First-principles data

r2SCAN predicts that Tl2Cu2NpS4 in C2/m has an rms atomic displacement of thallium per Cartesian direction at 298 K of 0.170 Å, an rms atomic displacement of copper per Cartesian direction at 298 K of 0.128 Å, an rms atomic displacement of neptunium per Cartesian direction at 298 K of 0.090 Å and an rms atomic displacement of sulfur per Cartesian direction at 298 K of 0.107 Å.

r2SCAN gives STAS (Sr3Al3TaSi2O14) (remark: signs depend on the cell's orientation) a piezoelectric stress coefficient e11 of -0.43 C/m² and a piezoelectric stress coefficient e14 of 0.04 C/m².

r2SCAN predicts that KZnP in P6_3/mmc has an average self-force constant of K of 33 N/m, an average self-force constant of Zn of 111 N/m and an average self-force constant of P of 132 N/m.

r2SCAN predicts that half-Heusler ZrIrAs has an optical dielectric constant of 16.7, a lattice contribution to the static dielectric constant of 5.67, an index of refraction (n) of 4.08, a birefringence of 0.000, a reflectivity below the band gap of 0.368 and an αe of 11.5 Å³ per formula unit.